Calculated properties

With MACE-MPA-0 (machine-learned potential), we obtain for Mn$_{4}$Ir$_{2}$Co$_{4}$NiPdGa$_{4}$ (I$\bar{4}$2m) a volume of 13.0 Å³ per atom.